A vacancy of Si next to interstitial H in ZrSiO4 (I41/amd) (in its lowest form at each charge) was studied in DD-r2SCAN (remark: not checked against measurements), where its defect relaxation volume in charge state -3 at E_F = E_VBM equals 9.2 Å³, its relaxation volume ΔV_rel of the -3 charge state, Fermi energy at the conduction band edge equals -3.7 Å³, its change in formation energy per unit tensile biaxial strain in the (001) plane for charge state -3 with the Fermi level at the valence band maximum equals -108 meV/%, its minimum ∂E_form/∂ε over orientations, uniaxial tension along [100] with lateral relaxation, charge state -3, Fermi level at E_v equals -64 meV/% and its upper limit over orientations of the formation energy vs. tensile strain slope, uniaxial stress along [100], charge -3, Fermi energy at the valence band edge equals -39 meV/%. Within transition-state theory on r2SCAN+rVV10, one H2 molecule in amorphous-phase Ga₂O₃ (passing through a ring of 5 Ga and 5 O at one periodic cell's bottleneck, centred 1.58 Å from the nearest atom of the undisturbed structure, closest contact 1.95 Å between H of the gas and O of the glass) (remark: not checked against measurements; a learned potential made the glass; bonds of the glass change; for the intact gas, which may also react with the glass; uncertain by an order of magnitude or more; a real film may be far more permeable) is found to have a log10 of that cell's dilute-gas permeability in mol/(m s Pa) at 25 °C of -46.1, a log10 of that cell's dilute-gas permeability in mol/(m s Pa) at 200 °C of -34.1 and a log10 of that cell's dilute-gas permeability in mol/(m s Pa) at 400 °C of -28.0. Within CCSD(T)//PBE0-D3(BJ), the gas-phase reaction MoO2Cl2(SMe2) → MoO2Cl2 + Me2S is found to have a ΔH_diss(298 K) of the bond of 58.8 kJ/mol. Within HSE06 hybrid DFT, Ni on Hf's site in monoclinic HfO2 (P21/c) (charge +2, spin 1, about C1 symmetry, nucleus: Hf with 7 O at 2.02 to 2.33 Å, 2.33 Å from the atom with the most spin) (remark: hardly checked against measurements for such a metal; a lower, rearranged state exists; the isotropic part lacks core polarization) is found to have a ¹⁷⁷Hf HFC principal value A_ii (lowest in magnitude) of -12.9 MHz, a ¹⁷⁷Hf principal hyperfine coupling constant (middle by magnitude) of -13.9 MHz and a ¹⁷⁷Hf principal hyperfine coupling constant (largest in magnitude) of -14.8 MHz. an isolated Ga⁰–Os⁰ atom pair (lowest electronic state found, relative to the separated-atom limit) was studied in scalar-relativistic Hartree-Fock (remark: not checked against measurements; lacks spin-orbit coupling, which matters here), where its interaction potential at an internuclear distance of 1.6 Å equals 12.96 eV, its interaction potential at an internuclear distance of 1.8 Å equals 4.895 eV, its interaction potential at an internuclear distance of 2 Å equals 1.534 eV and its interaction potential at an internuclear distance of 2.2 Å equals -0.061 eV. An In atom (bonded to 6 O at 2.13 to 2.38 Å) in a-InGaZnO₄ at a low density of 5.53 g/cm³ (defect-free quenched configuration #7) was studied in r2SCAN meta-GGA (remark: such values missed their lab check, which had only other elements; a learned potential made the glass), where its ¹¹⁵In NMR quadrupolar coupling parameter C_Q equals 151 MHz and its EFG tensor asymmetry equals 0.43. Within optB88-vdW//r2SCAN+rVV10, the reaction ethanedithiol → C2H5S2* + H* (by S-H scission, opening one of the surface's Si-O bonds; ethanedithiol = 1,2-ethanedithiol) on methylated a-SiO₂ (SiOCH model) with 2.8 Si-CH₃ and 1.4 OH per nm² (supercell area of 1.45 nm²) (remark: not checked against measurements; one patch of a glass that a learned potential made; the slab may have a lower form) is found to have a reaction energy with the products still adsorbed, referenced to the separated reactants of -0.42 eV. An In atom (bonded to 5 O; 3.35 Å from the defect) at interstitial H (charge +1; as a hydroxyl; nearest metals In at 2.6 Å, In at 2.7 Å, Zn at 2.9 Å, In at 2.9 Å and In at 3.1 Å) in amorphous In-Ga-Zn oxide (In:Ga:Zn = 3:1:1) was studied in HSE06 on r2SCAN geometries (remark: such values missed their lab check, which had only other elements; a learned potential made the glass), where its ¹¹⁵In NMR quadrupolar coupling parameter C_Q equals -337 MHz. One Ar atom in amorphous-phase Al₃O₃N (min.-energy site, 1 cell, d(center–nearest atom) = 2.48 Å in pristine glass, min. contact d(Ar···O) = 2.71 Å) was studied in PBE0-D3(BJ) on r2SCAN+rVV10 geometries (remark: not checked against measurements; a learned potential made the glass), where its incorporation energy E_inc (free-gas reference, negative means bound) equals 0.97 eV. Within r2SCAN+rVV10, one Ne atom in methyl-terminated OSG (SiCOH) with Me/Si ≈ 0.67 (Si₂₇C₁₈O₄₅H₅₄ cell) (saddle point at a single cell's diffusion bottleneck, whose center is 1.88 Å from the closest atom of the guest-free glass, closest contact d(Ne–H) = 2.09 Å) (remark: the glass is a bond-switching model) is found to have a Bader topological charge of Ne of -0.03 e, a Δr_max of the host atoms of 0.36 Å and a strain energy stored in the glass of 0.09 eV. an O dangling bond (backed by two Hf) with Cl in place of the O near the interface of amorphous HfO2 on monolayer WS2 (a-HfO₂ side of interface 2, d = 1.4 Å) was studied in HISS (remark: one site in one model; shallow levels aren't counted), where its most stable charge state from VBM to CBM of ML WS₂ equals 0.00 e. Within rev-vdW-DF2//r2SCAN+rVV10, hexafluoroacetylacetone (enol) adsorbed on clean (100)-oriented TiN surface (supercell area of 1.16 nm²) (remark: not checked against measurements) is found to have an E_ads of the molecule (negative = bound) of -2.72 eV. Within rev-vdW-DF2, substitutional As at the Ti site 1.3 Å below the Al-terminated Al₃Ti(110) surface (relaxed As position: off-site) is found to have an As z-coordinate relative to the top atoms of the clean slab (positive towards vacuum) of 0.31 Å, an off-centre displacement of the arsenic atom of 1.56 Å, a distance from the arsenic atom to its nearest aluminum neighbor of 2.72 Å, an atoms-in-molecules (AIM) charge of arsenic of -1.20 e and a greatest distance moved by a host atom of 0.24 Å. gaseous InF3 (name: indium trifluoride) was studied in ωB97M-V//ωB97X-D3(BJ) (remark: not checked against measurements), where its ionisation energy (vertical) equals 14.07 eV, its AIE equals 12.93 eV, its E(neutral) − E(anion) with both at the neutral equilibrium geometry equals 1.36 eV, its adiabatic electron affinity (AEA) equals 2.47 eV and its anion vertical electron detachment energy (VEDE) equals 3.55 eV. A Zn atom (bonded to 3 O; to 4 O without the defect; 2.62 Å from the defect) at an O vacancy holding one H (charge +1; as H on metal; the missing O was bonded to 2 In and 2 Zn; nearest metals In at 2.0 Å, Zn at 2.2 Å, In at 2.3 Å, Zn at 2.6 Å and In at 3.4 Å) in non-crystalline In–Ga–Zn oxide with [In]:[Ga]:[Zn] = 4:2:3 was studied in r2SCAN meta-GGA (remark: such values missed their lab check; a learned potential made the glass), where its ⁶⁷Zn NQCC (C_Q) equals 54.5 MHz and its EFG tensor asymmetry equals 0.35. Within r2SCAN meta-GGA, an O vacancy with added H near the interface of amorphous SiO2 on amorphous InGaZnO4 (model 2) (5.7 Å into the amorphous SiO2 from interface 1) (remark: one site in one model; the passivant doesn't stay bonded at the defect; binding against interstitial H probably comes from the glass's unlike sites, not an attraction; its depth differs with its charge; not checked against measurements) is found to have a binding energy (positive if bound) relative to interstitial H 5.0 Å into the amorphous SiO₂, Fermi level at mid-gap of amorphous InGaZnO₄ of 0.69 eV. An ordered monolayer of the phosphonic acid C18H39O3P (R-PO(OH)2 → RPO3H* + ½ H2, R = octadecyl) on bare Ag(111) (4.63 molecules per nm², 1 per cell) was studied in BEEF-vdW on rev-vdW-DF2 geometries (remark: this kind of calculation missed its lab check; such changes were mostly too negative), where its coating-induced work function change equals -0.56 eV. As-doped Si (Fd-3m, 3.12 at.% substitutional As, 1.5×10²¹ cm⁻³) (regularly spaced neutral dopants, constrained to the pristine r2SCAN cell, no SO coupling) was studied in r2SCAN meta-GGA (remark: not checked against measurements), where its E_F − E_C (undoped host with the same number of electrons in jellium) equals 0.350 eV. Ir on a lattice site in diamond cubic silicon (No. 227) (charge 0, spin 1/2, about C3v symmetry, nucleus: Ir with 4 Si at 2.31 to 2.34 Å, part of the defect and with the most spin) was studied in PBEsol on HSE06 geometries (remark: transition-metal guests' couplings missed their lab check; much of the isotropic part may be the PAW potential's error; the PAW potential made test molecules' isotropic parts too large; the orbital term is left out, and may be large; the isotropic part lacks core polarization), where its isotropic ¹⁹³Ir hyperfine coupling a equals -2.40 MHz. interstitial H near the interface of h-BN on monolayer MoS2 (3.6 Å into the h-BN from interface 2, bonded to 1 N at charge +1, bonded to 2 B at charge -1) was studied in HSE06+D3(BJ) (remark: one site in one model; shallow levels aren't counted; includes a wider rearrangement of the stack), where its most stable charge state from VBM to CBM of ML MoS₂ equals 1 e. An O atom (bonded to 1 Ga at 1.92 Å, 1 Zn at 1.97 Å and 1 In at 2.07 Å; 6.4 Å into the amorphous InGaZnO4 from the interface) in a stack of amorphous HfO2 on amorphous InGaZnO4 was studied in HSE06 hybrid DFT (remark: one small model of the interface), where its net charge on O from ground-state IAO population analysis equals -0.97 e. Within B3LYP-D4/C-PCM with no outer waters, [SbF₆]− in water (singlet octahedral complex) is found to have a highest harmonic frequency of 605 cm-1. Within binary-encounter-Bethe (BEB) theory on Hartree-Fock orbitals with an ωB97M-V threshold, gaseous CrOF4 (name: tetrafluorooxochromium) (remark: not checked against measurements; its ionization threshold is unsure; Hartree-Fock's electronic state may differ from DFT's) is found to have a k_ion (Maxwellian electrons, k_BT = 2 eV) of 1.4e-17 m³/s, a k_ion (Maxwellian electrons, k_BT = 3 eV) of 2.4e-16 m³/s, a k_ion (Maxwellian electrons, k_BT = 5 eV) of 3.1e-15 m³/s and a k_ion (Maxwellian electrons, k_BT = 10 eV) of 2.7e-14 m³/s. a threefold-coordinated Ge with two Si and one Ge neighbours and an unpaired dangling bond, near SiO₂ on relaxed Si₀.₇₅Ge₀.₂₅(001) (0.9 Å into the Si0.75Ge0.25 from interface 1, total charge +1, reaction: Ge-H + H in a bond of the channel → bare Ge + H2) was studied in r2SCAN meta-GGA (remark: one path at one site in one model; the same calculation in HSE06 missed its lab check), where its ΔE of the initial state vs. lone neutral DB, free H₂ and one hole at E_VBM(Si₀.₇₅Ge₀.₂₅) equals -0.32 eV, its transition state energy (E_TS) with respect to the isolated neutral DB, gaseous H₂ and a hole at the Si₀.₇₅Ge₀.₂₅ valence band edge equals 0.67 eV and its final-state energy minus the summed energies of the lone neutral dangling bond, gas-phase H₂ and a hole at the Si₀.₇₅Ge₀.₂₅ valence band edge equals 0.41 eV. The reaction Si-O + H2O → Si-OH + H-O of one molecule with one Si-O bond in carbon-doped oxide (SiCOH) with one CH3 per Si (amorphous Si₂₂C₂₂O₃₃H₆₆ model) (at one 1.65 Å bond picked for a low transition state and for a low product, with the attacked Si bonded to 3 O and 1 C, and the leaving O to 2 Si at an angle of 128° to the bond, before the molecule comes) was studied in r2SCAN+rVV10 (remark: the glass is a bond-switching model), where its Bader charge on the attacked Si atom equals 3.14 e and its Bader effective charge of the departing O atom equals -1.64 e. Within RPBE//rev-vdW-DF2, the decomposition of surface-bound O₃ to surface-bound O₂ and O on Ru(0001) already carrying 9.8 O adatoms per nm² (A = 1.02 nm²) (remark: an adsorbed state may be short-lived; it may split as it lands; no saddle was found on the path) is found to have a barrier along the proposed path, relative to the adsorbed reactant of 0.00 eV. Within ωB97M-V/SMD//B3LYP-D4, the cleavage of the Ti–O bond of the titanium silicate cluster model Ti(OH)₃-OSi(OH)₃ by HF₂⁻ in water (3 additional explicit water molecules, 1 M etchant, pathway in which the metal first binds the incoming group) (remark: this method missed its lab check; the metal has fewer neighbors than in many solids, so may react far more easily than its film; the metal may hold too few waters; ωB97M-V's barriers on metals are below measured ones; forms with a further bridge, which can be much lower, were left out) is found to have an activation free energy at 25 °C (largest rise from the reactants or any earlier minimum) of 55.5 kJ/mol and a log10 of the pseudo-first-order Eyring rate constant per bond in s⁻¹ at 25 °C and 1 mol/L etchant of 3.1. Within PBE0-D3(BJ), the gas-phase reaction SiH2(NHtBu)2 → SiH2(NH2)(NHtBu) + Me2C=CH2 is found to have a size of the imaginary frequency along the reaction coordinate at the transition state of 898 cm-1, a d_TS(C-H), breaking bond of 1.752 Å, a d_TS(N-C), breaking bond of 1.619 Å and an interatomic distance between nitrogen and hydrogen in the transition state, for the bond that forms of 1.119 Å. Within r2SCAN+rVV10, Zr(NEtMe)4 adsorbed on bare CoSi2(111), ending in a Si-Co-Si trilayer (0.91 intact molecules per nm²) is found to have an E_def,surf of 0.30 eV, a distortion energy of the adsorbate, E_dist,ads of 3.44 eV, an E_int between the deformed adsorbate and surface of -7.55 eV and a change in nonlocal dispersion energy on adsorption of -1.50 eV. Within RPBE, Cu(111)-supported Bi3 cluster (most stable structure located, not reacted with the substrate) (remark: the same calculation in r2SCAN+rVV10 missed its lab check) is found to have an island binding energy per atom with respect to well-separated adatoms (> 0 if bound) of 0.25 eV, an energy cost of splitting off one atom as an isolated adatom of 0.48 eV and an E_bind per atom, free-atom reference (positive = stable) of 2.61 eV. Cl hopping between interstitial positions in iridium (No. 225) (in 1 bar HCl + 1 bar H₂, dilute limit assumed, compound phases excluded) was studied in RPBE + harmonic transition-state theory on rescaled r2SCAN geometries and vibrations (remark: not checked against measurements; the small cell strains the interstitial, raising its energy; the small cell strains the saddle, raising its energy), where its log10 P (permeability in atoms/m/s, T = 100 °C) equals -132.5, its log10 P (permeability in atoms/m/s, T = 400 °C) equals -65.9 and its log10 P (permeability in atoms/m/s, T = 800 °C) equals -34.9. Within PBE0-D3(BJ), the gas-phase reaction Zn(OiPr)2 + HF → ZnF(OiPr) + iPrOH is found to have a size of the imaginary frequency along the reaction coordinate at the transition state of 351 cm-1, a d_TS(F-H), breaking bond of 1.112 Å, a d_TS(Zn-O), breaking bond of 1.869 Å, an interatomic distance between oxygen and hydrogen in the transition state, for the bond that forms of 1.247 Å and an interatomic distance between zinc and fluorine in the transition state, for the bond that forms of 2.153 Å.